Relaxed structures from a DFT study of interstitial H near the interface of SiO2 on 4H-SiC(1-100)

They can include metastable forms and reference structures, such as a clean host or a free molecule. Learned potentials proposed many of the starting structures, and made any amorphous part.

A periodic cell (C80H5O69Si112, charge -1), relaxed in r2SCAN:
266
Lattice="12.3112 0 0 0 10.0772 0 -0.1149 0.7693 25.09" pbc="T T T"
Si 4.507 5.289 0.195
Si 7.595 5.267 0.201
C 1.442 7.187 0.215
C 4.572 7.191 0.186
H 3.009 10.033 0.18
Si 10.697 5.149 0.349
Si 1.442 5.297 0.301
C 10.669 7.037 0.332
C 7.621 7.077 0.358
Si 6.064 2.704 1.137
Si 2.994 2.791 1.121
C 6.045 4.58 1.05
C 9.117 4.555 1.14
Si 9.105 7.742 1.147
Si 3.017 7.765 1.123
Si 6.136 7.75 1.121
Si 9.146 2.715 1.221
Si 12.254 2.657 1.155
C 12.264 4.545 1.169
C 2.995 4.683 1.185
Si 12.218 7.759 1.154
C 3.006 9.635 1.205
C 12.194 9.64 1.19
C 6.124 9.653 1.197
C 9.157 9.657 1.192
Si 1.459 0.198 2.037
Si 4.557 0.208 2.034
C 1.49 2.093 2.028
C 4.514 2.109 2.01
Si 7.63 0.196 2.096
Si 10.681 0.188 2.096
C 7.599 2.095 2.072
C 10.707 2.088 2.075
Si 6.072 5.236 2.877
Si 9.145 5.235 2.91
Si 12.245 5.21 2.941
Si 3.007 5.259 2.947
C 3.008 7.147 2.924
C 6.068 7.129 2.932
C 12.243 7.11 2.93
C 9.179 7.127 2.952
Si 1.476 2.715 3.813
Si 4.534 2.719 3.798
Si 7.617 2.719 3.825
Si 10.706 2.714 3.832
C 1.473 4.604 3.844
C 4.546 4.607 3.812
C 7.61 4.606 3.806
C 10.694 4.601 3.821
Si 7.625 7.739 3.814
Si 10.705 7.74 3.83
Si 1.468 7.754 3.816
Si 4.55 7.76 3.814
C 1.461 9.643 3.825
C 4.55 9.651 3.824
C 7.634 9.633 3.859
C 10.703 9.63 3.86
Si 3.007 0.193 4.703
Si 6.089 0.194 4.71
Si 9.169 0.19 4.735
Si 12.243 0.193 4.722
C 3.005 2.089 4.706
C 6.077 2.09 4.695
C 9.166 2.089 4.722
C 12.247 2.09 4.715
Si 1.471 5.234 5.615
Si 4.552 5.236 5.586
Si 7.627 5.236 5.584
Si 10.706 5.234 5.594
C 1.475 7.129 5.611
C 4.55 7.131 5.603
C 7.637 7.127 5.604
C 10.717 7.125 5.616
Si 3.007 2.713 6.473
Si 6.091 2.712 6.458
Si 9.177 2.714 6.491
Si 12.243 2.715 6.485
C 3.017 4.603 6.503
C 6.087 4.6 6.47
C 9.174 4.603 6.487
C 12.236 4.604 6.504
Si 3.018 7.749 6.494
Si 12.247 7.75 6.504
Si 6.1 7.751 6.479
Si 9.177 7.75 6.493
C 3.01 9.639 6.49
C 6.098 9.64 6.49
C 9.183 9.639 6.513
C 12.249 9.639 6.505
C 4.555 2.085 7.333
C 1.463 2.088 7.367
C 7.632 2.087 7.358
C 10.719 2.096 7.404
Si 1.473 10.27 7.381
Si 4.556 10.266 7.358
Si 7.641 10.27 7.375
Si 10.72 10.273 7.401
Si 6.095 5.231 8.235
Si 3.025 5.23 8.286
Si 9.182 5.235 8.263
Si 12.235 5.233 8.284
C 3.03 7.124 8.285
C 6.117 7.124 8.255
C 9.186 7.129 8.277
C 12.248 7.126 8.297
Si 1.459 2.705 9.133
Si 4.566 2.711 9.084
Si 7.637 2.713 9.123
C 7.63 4.601 9.103
C 4.57 9.623 9.131
Si 10.726 2.72 9.19
C 1.462 4.595 9.159
C 4.582 4.6 9.175
C 10.703 4.612 9.217
Si 1.486 7.75 9.163
Si 4.595 7.738 9.15
Si 7.651 7.754 9.158
Si 10.707 7.755 9.19
C 1.474 9.637 9.167
C 7.656 9.639 9.154
C 10.733 9.645 9.187
C 3.025 2.054 9.921
C 6.085 2.075 9.964
C 9.171 2.084 10.027
Si 3.034 10.233 10.015
Si 6.105 10.268 10.001
C -0.04 2.106 10.122
Si -0.046 10.279 10.096
Si 9.194 10.278 10.055
Si 7.629 5.24 10.847
Si 1.463 5.242 10.924
C 1.498 7.133 10.943
C 4.645 7.118 10.942
C 7.662 7.138 10.948
Si 4.628 5.225 10.986
Si 10.701 5.263 11.021
C 10.695 7.157 11.004
Si 3.014 2.704 11.617
Si 6.05 2.681 11.713
Si 9.191 2.688 11.796
C 3.014 4.594 11.752
C 9.106 4.565 11.774
Si 3.091 7.703 11.784
Si -0.047 7.773 11.819
Si 6.157 7.805 11.845
C 3.056 9.574 11.802
C 6.121 9.678 11.772
Si -0.034 2.761 11.941
C 6.191 4.554 11.864
C 12.248 4.657 11.938
Si 9.16 7.821 11.884
C -0.033 9.635 11.9
C 9.206 9.698 11.852
C 4.499 2.094 12.586
C 7.585 2.118 12.635
C 1.597 2.053 12.668
C 10.713 2.094 12.728
Si 1.559 10.224 12.71
Si 4.575 10.281 12.657
Si 7.631 10.33 12.684
Si 10.749 10.298 12.809
O 8.691 4.944 13.147
O 3.26 6.934 13.243
O 12.23 7.118 13.324
Si 7.149 4.45 13.522
Si 2.977 5.339 13.458
O 6.373 7.501 13.477
O 8.965 7.565 13.519
Si 0.069 5.519 13.619
H 10.639 2.487 13.752
O 7.294 2.838 13.889
O 2.12 2.528 13.967
Si 3.767 2.78 14.123
H 4.611 9.829 14.063
O 1.55 5.248 14.203
O 1.749 9.719 14.242
O 7.598 9.722 14.202
O 4.005 4.409 14.32
Si 7.65 8.091 14.353
O 10.837 9.845 14.387
O 11.368 5.12 14.809
O 6.678 5.13 14.871
O 4.248 2.074 15.468
Si 1.796 8.997 15.689
O 2.819 7.73 15.782
O 7.668 7.808 15.947
Si 11.213 9.396 15.906
O 0.269 8.52 15.968
O 11.087 3.063 16.367
Si 11.358 4.662 16.359
Si 6.15 5.17 16.393
O 5.129 6.426 16.432
O 10.002 8.602 16.582
Si 4.054 7.545 16.837
O 2.314 10.09 16.782
O 11.508 0.585 16.856
Si 4.233 2.844 16.894
O 5.516 3.793 16.956
O 2.979 3.858 17.008
O 4.678 9.059 17.045
O 0.475 4.91 17.124
O 10.149 5.386 17.123
Si 8.557 8.314 17.25
O 7.458 5.257 17.287
Si 11.737 2.039 17.44
O 0.987 2.401 17.668
Si 3.646 10.157 17.725
Si 1.58 3.909 17.794
O 4.202 1.593 17.922
O 7.891 9.616 17.987
Si 8.83 5.499 18.055
O 3.412 7.122 18.264
O 8.733 7.114 18.359
O 11.075 2.28 18.887
O 8.913 4.349 19.203
O 3.322 9.597 19.209
O 1.925 4.305 19.317
O 9.816 9.821 19.544
Si 8.211 10.17 19.518
Si 3.61 8.036 19.599
O 8.019 1.742 19.786
O -0.044 8.365 19.957
O 5.131 7.874 20.065
Si 8.626 3.206 20.36
Si 11.378 2.238 20.485
O 7.272 9.284 20.526
Si 11.081 9.388 20.471
O 2.478 7.564 20.629
Si 1.305 4.416 20.809
O 11.775 0.721 20.893
O 0.553 5.854 20.897
Si 0.898 7.441 20.946
O 0.243 3.214 20.975
O 9.993 2.764 21.12
O 7.008 6.573 21.235
Si 6.34 8.059 21.155
O 7.813 4.073 21.487
O 10.388 8.58 21.627
O 2.49 4.198 21.919
Si 7.887 5.569 22.176
O 9.395 6.226 22.235
O 0.676 7.966 22.452
O 5.487 8.294 22.521
Si 9.607 7.781 22.739
O 8.141 8.416 22.919
O 2.943 8.988 23.15
Si 2.739 4.533 23.486
Si 1.397 8.805 23.621
Si 4.49 8.897 23.626
O 7.395 5.483 23.726
O 0.736 10.311 23.68
O 4.971 10.466 23.738
O 4.081 5.44 23.766
O 10.455 0.849 23.877
O 7.615 0.885 23.891
O 1.434 5.428 23.886
H 7.759 8.291 23.876
H 10.654 5.457 24.045
O 10.595 8.089 24.001
Si 11.942 1.034 24.56
Si 6.144 1.098 24.588
Si 9.04 1.198 24.615
O 2.832 3.278 24.559
O 5.921 2.712 24.76
O 12.174 2.655 24.765
O 9.059 2.824 24.817

A periodic cell (C80H5O69Si112, net moment 1 μB), relaxed in r2SCAN:
266
Lattice="12.3112 0 0 0 10.0772 0 -0.1149 0.7693 25.09" pbc="T T T"
Si 7.599 5.179 0.206
Si 4.502 5.277 0.188
C 1.446 7.178 0.207
C 4.573 7.187 0.172
H 3.006 10.03 0.176
Si 1.447 5.288 0.296
C 10.693 7.024 0.335
Si 10.709 5.133 0.351
C 7.623 7.026 0.486
Si 6.061 2.687 1.145
Si 2.993 2.784 1.116
C 9.121 4.539 1.142
C 6.045 4.566 1.052
Si 3.01 7.76 1.12
Si 6.072 7.775 1.149
Si 12.26 2.647 1.152
Si 9.151 2.693 1.226
C 12.269 4.535 1.167
C 2.999 4.676 1.183
Si 9.171 7.768 1.171
Si 12.238 7.752 1.164
C 3.006 9.628 1.199
C 12.197 9.632 1.185
C 6.12 9.655 1.19
C 9.16 9.657 1.186
Si 1.461 0.192 2.038
Si 4.547 0.206 2.038
C 1.493 2.085 2.025
C 4.512 2.102 2.01
Si 7.63 0.189 2.101
Si 10.692 0.185 2.098
C 7.601 2.084 2.071
C 10.711 2.08 2.073
Si 6.073 5.215 2.888
Si 9.15 5.215 2.92
Si 12.251 5.2 2.944
Si 3.009 5.25 2.948
C 3.012 7.139 2.917
C 6.079 7.115 2.925
C 9.179 7.113 2.944
C 12.251 7.101 2.932
Si 1.479 2.706 3.814
Si 4.534 2.709 3.804
Si 7.62 2.707 3.832
Si 10.71 2.704 3.836
C 1.477 4.596 3.842
C 4.548 4.598 3.81
C 7.613 4.596 3.806
C 10.698 4.591 3.818
Si 1.474 7.747 3.822
Si 7.63 7.735 3.823
Si 10.718 7.734 3.834
Si 4.545 7.755 3.816
C 1.464 9.636 3.822
C 4.553 9.643 3.819
C 7.636 9.624 3.855
C 10.705 9.622 3.856
Si 3.008 0.186 4.707
Si 6.089 0.187 4.715
Si 9.173 0.182 4.739
Si 12.247 0.185 4.726
C 3.007 2.081 4.704
C 6.079 2.081 4.694
C 9.169 2.08 4.72
C 12.249 2.082 4.712
Si 1.474 5.226 5.618
Si 4.554 5.226 5.59
Si 7.629 5.226 5.591
Si 10.708 5.225 5.598
C 1.479 7.121 5.608
C 4.556 7.123 5.595
C 7.64 7.118 5.599
C 10.717 7.116 5.61
Si 3.009 2.705 6.477
Si 6.093 2.704 6.463
Si 9.18 2.705 6.495
Si 12.246 2.707 6.487
C 3.02 4.595 6.5
C 6.089 4.592 6.469
C 9.176 4.595 6.485
C 12.239 4.596 6.501
Si 3.021 7.742 6.496
Si 6.102 7.745 6.481
Si 9.18 7.743 6.497
Si 12.25 7.743 6.506
C 3.012 9.631 6.487
C 6.101 9.632 6.487
C 9.184 9.631 6.509
C 12.25 9.631 6.502
C 4.557 2.078 7.332
C 1.465 2.08 7.365
C 7.634 2.079 7.357
C 10.721 2.088 7.401
Si 1.475 10.263 7.383
Si 4.558 10.259 7.361
Si 7.643 10.263 7.378
Si 10.722 10.266 7.403
Si 6.096 5.223 8.239
Si 3.027 5.222 8.288
Si 9.184 5.228 8.267
Si 12.237 5.226 8.286
C 3.033 7.117 8.28
C 6.119 7.116 8.251
C 9.188 7.121 8.274
C 12.248 7.119 8.292
Si 1.46 2.698 9.135
Si 4.567 2.704 9.086
Si 7.639 2.706 9.126
C 7.631 4.594 9.101
C 4.571 9.615 9.129
Si 10.727 2.713 9.193
C 1.464 4.588 9.156
C 4.583 4.593 9.172
C 10.704 4.605 9.215
Si 1.488 7.744 9.162
Si 4.597 7.731 9.151
Si 7.652 7.747 9.159
Si 10.708 7.749 9.191
C 1.475 9.63 9.164
C 7.657 9.632 9.152
C 10.734 9.638 9.184
C 3.026 2.047 9.919
C 6.086 2.069 9.962
C 9.172 2.077 10.026
Si 3.035 10.227 10.016
Si 6.106 10.262 10.002
C -0.039 2.1 10.12
Si -0.045 10.273 10.096
Si 9.194 10.272 10.057
Si 7.63 5.234 10.848
Si 1.464 5.236 10.924
C 1.499 7.127 10.939
C 4.646 7.112 10.939
C 7.663 7.132 10.945
Si 4.629 5.218 10.988
Si 10.702 5.257 11.023
C 10.695 7.151 11.001
Si 3.015 2.698 11.617
Si 6.05 2.674 11.715
Si 9.192 2.683 11.798
C 3.014 4.587 11.75
C 9.107 4.559 11.773
Si 3.091 7.697 11.783
Si -0.046 7.768 11.816
Si 6.157 7.799 11.844
C 3.056 9.568 11.8
C 6.121 9.672 11.771
Si -0.033 2.756 11.942
C 6.192 4.548 11.862
C 12.249 4.652 11.936
Si 9.16 7.815 11.885
C -0.034 9.629 11.896
C 9.206 9.692 11.85
C 4.499 2.087 12.585
C 7.586 2.112 12.634
C 1.597 2.048 12.665
C 10.715 2.089 12.727
Si 1.557 10.219 12.706
Si 4.575 10.275 12.657
Si 7.631 10.324 12.684
Si 10.748 10.293 12.808
O 8.691 4.939 13.145
O 3.261 6.927 13.24
O 12.234 7.115 13.32
Si 7.149 4.444 13.523
Si 2.977 5.332 13.458
O 6.371 7.493 13.474
O 8.963 7.558 13.518
Si 0.07 5.516 13.618
H 10.64 2.481 13.751
O 7.294 2.832 13.888
O 2.12 2.521 13.964
Si 3.767 2.773 14.122
H 4.61 9.82 14.062
O 1.549 5.241 14.201
O 1.739 9.712 14.236
O 7.596 9.715 14.201
O 4.005 4.402 14.318
Si 7.647 8.085 14.351
O 10.831 9.839 14.385
O 11.363 5.123 14.803
O 6.677 5.125 14.871
O 4.247 2.067 15.468
Si 1.784 8.992 15.683
O 2.81 7.728 15.773
O 7.661 7.804 15.946
Si 11.205 9.397 15.905
O 0.259 8.517 15.969
O 11.081 3.067 16.362
Si 11.353 4.666 16.353
Si 6.142 5.165 16.39
O 5.121 6.422 16.428
O 9.989 8.614 16.589
Si 4.044 7.539 16.825
O 2.304 10.089 16.773
O 11.504 0.587 16.854
Si 4.228 2.839 16.892
O 5.51 3.79 16.957
O 2.974 3.854 17.004
O 4.667 9.051 17.048
O 0.469 4.913 17.119
O 10.144 5.389 17.12
Si 8.544 8.316 17.247
O 7.448 5.257 17.29
Si 11.729 2.042 17.433
O 0.976 2.404 17.675
Si 3.633 10.156 17.715
Si 1.574 3.911 17.786
O 4.194 1.588 17.922
Si 8.824 5.504 18.046
O 7.865 9.612 17.992
O 3.394 7.112 18.251
O 8.723 7.117 18.36
O 11.057 2.281 18.88
O 8.908 4.359 19.205
O 3.298 9.594 19.2
O 1.92 4.314 19.311
O 9.796 9.822 19.541
Si 8.194 10.177 19.512
Si 3.57 8.032 19.577
O 8.006 1.748 19.791
O -0.087 8.343 19.96
O 5.087 7.867 20.074
Si 8.627 3.211 20.35
Si 11.372 2.238 20.472
O 7.259 9.292 20.541
Si 11.064 9.396 20.46
O 2.447 7.557 20.614
Si 1.299 4.408 20.799
O 11.77 0.719 20.879
O 0.531 5.84 20.906
Si 0.872 7.426 20.937
O 0.242 3.204 20.971
O 9.988 2.765 21.119
Si 6.306 8.07 21.12
O 7.031 6.617 21.241
O 7.823 4.092 21.49
O 10.355 8.631 21.645
O 2.488 4.194 21.912
Si 7.899 5.587 22.154
O 9.405 6.246 22.252
O 0.66 7.96 22.444
O 5.534 8.307 22.541
Si 9.665 7.781 22.764
O 8.219 8.467 23.015
O 2.941 8.966 23.129
Si 2.738 4.524 23.475
Si 1.391 8.794 23.606
Si 4.482 8.9 23.609
O 7.393 5.534 23.712
O 0.742 10.304 23.675
O 4.956 10.47 23.737
O 4.083 5.434 23.761
H 7.715 8.285 23.827
O 10.454 0.838 23.876
O 7.606 0.871 23.898
O 1.437 5.422 23.883
H 10.649 5.449 24.045
O 10.673 8.071 24.008
Si 11.947 1.026 24.553
Si 6.131 1.105 24.58
Si 9.041 1.196 24.604
O 2.836 3.272 24.553
O 12.173 2.647 24.761
O 5.922 2.716 24.757
O 9.052 2.82 24.812

A periodic cell (C80H5O69Si112, charge +1), relaxed in r2SCAN:
266
Lattice="12.3112 0 0 0 10.0772 0 -0.1149 0.7693 25.09" pbc="T T T"
Si 7.678 5.09 0.118
Si 4.518 5.28 0.185
C 1.463 7.184 0.219
C 4.563 7.211 0.177
H 3.005 10.045 0.18
Si 1.469 5.292 0.304
Si 10.751 5.124 0.361
C 10.755 7.016 0.355
C 6.095 4.606 1.023
Si 6.093 2.705 1.136
Si 3.009 2.799 1.116
C 9.158 4.522 1.132
Si 2.984 7.78 1.142
Si 9.219 7.771 1.15
Si 12.284 2.645 1.154
Si 9.182 2.68 1.224
C 12.302 4.531 1.176
C 3.026 4.69 1.187
Si 12.268 7.758 1.19
C 3.014 9.647 1.205
C 12.214 9.635 1.19
C 6.129 9.699 1.186
C 9.166 9.654 1.176
Si 5.852 7.912 1.27
C 1.516 2.094 2.029
C 4.538 2.135 2.005
Si 1.468 0.205 2.051
Si 7.657 0.203 2.108
Si 10.708 0.184 2.099
Si 4.535 0.254 2.054
C 7.622 2.092 2.068
C 10.733 2.076 2.071
Si 6.101 5.215 2.87
Si 9.168 5.212 2.91
C 6.118 7.127 2.889
C 9.181 7.112 2.906
C 12.271 7.105 2.945
C 3.025 7.151 2.925
Si 12.272 5.203 2.952
Si 3.026 5.258 2.954
Si 1.496 2.715 3.82
Si 4.554 2.727 3.811
Si 7.638 2.715 3.834
Si 10.727 2.708 3.837
C 1.498 4.604 3.844
C 4.574 4.616 3.801
C 7.63 4.607 3.796
C 10.713 4.597 3.812
Si 10.727 7.736 3.83
Si 1.484 7.757 3.841
Si 4.544 7.773 3.833
Si 7.664 7.753 3.82
C 1.478 9.645 3.827
C 4.568 9.658 3.816
C 7.65 9.633 3.851
C 10.715 9.624 3.853
Si 3.018 0.2 4.718
Si 6.106 0.2 4.723
Si 9.19 0.191 4.745
Si 12.258 0.192 4.732
C 3.027 2.093 4.702
C 6.097 2.092 4.692
C 9.184 2.088 4.717
C 12.264 2.089 4.711
Si 1.49 5.233 5.625
Si 4.574 5.233 5.592
Si 7.645 5.233 5.591
Si 10.721 5.23 5.599
C 1.494 7.128 5.614
C 4.577 7.132 5.589
C 7.654 7.126 5.584
C 10.725 7.121 5.6
Si 3.026 2.714 6.482
Si 6.109 2.712 6.47
Si 9.194 2.712 6.5
Si 12.259 2.714 6.492
C 3.038 4.604 6.496
C 6.107 4.601 6.465
C 9.189 4.601 6.481
C 12.252 4.603 6.498
Si 12.26 7.749 6.509
Si 3.034 7.751 6.502
Si 6.122 7.755 6.484
Si 9.194 7.75 6.498
C 3.027 9.639 6.488
C 6.114 9.64 6.485
C 9.196 9.638 6.507
C 12.261 9.637 6.501
C 4.572 2.085 7.331
C 1.48 2.087 7.362
C 7.649 2.087 7.357
C 10.734 2.094 7.399
Si 1.486 10.27 7.388
Si 4.572 10.268 7.368
Si 7.657 10.271 7.383
Si 10.735 10.273 7.408
Si 6.11 5.23 8.242
C 6.132 7.123 8.246
Si 3.041 5.228 8.291
Si 9.196 5.233 8.27
Si 12.248 5.231 8.289
C 3.048 7.123 8.277
C 9.198 7.127 8.269
C 12.258 7.124 8.289
Si 1.473 2.703 9.139
Si 4.58 2.71 9.091
Si 7.651 2.712 9.132
C 7.644 4.6 9.1
C 4.583 9.621 9.129
Si 10.739 2.718 9.196
C 1.477 4.594 9.152
C 4.596 4.599 9.17
C 10.715 4.61 9.212
Si 1.499 7.749 9.164
Si 4.61 7.738 9.153
Si 7.664 7.753 9.161
Si 10.718 7.754 9.193
C 1.487 9.635 9.162
C 7.668 9.638 9.151
C 10.744 9.642 9.183
C 3.039 2.052 9.919
C 6.098 2.074 9.964
C 9.184 2.083 10.027
Si 3.047 10.232 10.02
Si 6.117 10.268 10.007
C -0.028 2.103 10.116
Si -0.035 10.276 10.098
Si 9.205 10.277 10.06
Si 1.476 5.239 10.925
Si 7.639 5.238 10.852
C 1.509 7.13 10.937
C 4.656 7.116 10.935
C 7.672 7.136 10.941
Si 4.64 5.223 10.991
Si 10.712 5.261 11.025
C 10.703 7.154 10.998
Si 3.026 2.702 11.622
Si 6.059 2.678 11.722
C 3.026 4.591 11.75
Si 9.201 2.686 11.803
C 9.116 4.562 11.775
Si 3.102 7.701 11.784
Si -0.038 7.769 11.818
Si 6.166 7.803 11.842
C 3.065 9.571 11.801
C 6.13 9.676 11.771
C 9.213 9.696 11.848
Si -0.024 2.758 11.941
C 6.2 4.552 11.862
C -0.051 4.653 11.929
Si 9.168 7.819 11.885
C -0.027 9.631 11.893
C 4.507 2.09 12.592
C 7.595 2.115 12.637
C 1.604 2.05 12.663
C 10.725 2.09 12.727
Si 1.563 10.221 12.707
Si 4.583 10.278 12.662
Si 7.64 10.327 12.688
Si 10.754 10.294 12.806
O 8.697 4.944 13.146
O 3.276 6.93 13.238
O 12.235 7.109 13.318
Si 7.155 4.448 13.526
Si 2.988 5.337 13.46
O 6.376 7.492 13.468
O 8.968 7.559 13.515
Si 0.08 5.511 13.615
H 10.653 2.483 13.751
O 7.301 2.836 13.889
O 2.12 2.527 13.96
Si 3.766 2.775 14.13
H 4.618 9.82 14.066
O 1.559 5.248 14.199
O 1.733 9.707 14.235
O 7.602 9.713 14.201
O 4.009 4.403 14.325
Si 7.65 8.083 14.348
O 10.824 9.825 14.376
O 11.375 5.085 14.789
O 6.671 5.129 14.87
O 4.219 2.066 15.483
Si 1.77 8.984 15.681
O 2.8 7.722 15.768
O 7.654 7.795 15.941
Si 11.195 9.394 15.901
O 0.243 8.504 15.966
O 11.046 3.079 16.42
Si 11.35 4.669 16.35
Si 6.132 5.156 16.389
O 5.106 6.409 16.441
O 9.964 8.649 16.604
O 11.519 0.594 16.823
Si 4.025 7.526 16.828
O 2.289 10.079 16.773
Si 4.219 2.834 16.909
O 5.51 3.775 16.954
O 2.98 3.864 17.055
O 0.466 4.921 17.116
O 10.142 5.439 17.075
O 4.651 9.034 17.071
Si 8.521 8.318 17.247
O 7.438 5.254 17.288
Si 11.727 2.03 17.446
O 0.97 2.411 17.675
Si 3.615 10.147 17.719
Si 1.559 3.918 17.799
O 4.185 1.575 17.933
Si 8.828 5.51 18.012
O 7.793 9.593 17.992
O 3.354 7.094 18.245
O 8.707 7.116 18.358
O 11.074 2.188 18.912
O 8.951 4.333 19.141
O 3.258 9.585 19.203
O 1.853 4.317 19.339
Si 8.097 10.175 19.503
Si 3.455 8.014 19.573
O 9.684 9.794 19.576
O 7.95 1.751 19.763
O 4.938 7.809 20.177
O 11.899 8.199 20.165
Si 8.62 3.204 20.287
Si 11.343 2.172 20.507
O 2.252 7.566 20.53
O 7.145 9.305 20.551
Si 10.842 9.365 20.614
Si 1.252 4.352 20.833
O 11.652 0.648 20.978
O 0.24 3.108 21.015
O 0.45 5.76 21.006
Si 0.726 7.356 20.993
O 9.953 2.751 21.101
Si 6.216 8.068 21.119
O 7.029 6.67 21.285
O 7.813 4.123 21.393
O 9.942 8.835 21.835
O 2.475 4.171 21.923
Si 7.9 5.578 22.117
O 9.39 6.285 22.267
O 0.629 7.931 22.496
O 5.564 8.331 22.597
Si 9.628 7.755 22.939
O 2.937 8.945 23.112
Si 2.747 4.529 23.471
Si 1.387 8.789 23.612
Si 4.469 8.934 23.602
O 7.411 5.359 23.665
O 8.244 8.147 23.734
O 0.765 10.307 23.683
O 4.932 10.504 23.748
O 4.089 5.458 23.757
O 7.615 0.846 23.884
O 10.472 0.831 23.887
O 1.453 5.432 23.892
H 10.677 5.454 24.048
O 10.812 8.038 24.023
Si 11.966 1.027 24.556
Si 6.141 1.126 24.551
Si 9.052 1.19 24.594
O 2.862 3.286 24.558
O 5.952 2.732 24.748
O 12.193 2.647 24.764
O 9.056 2.81 24.808
C 7.827 7.757 25.037
H 6.764 8.124 25.011
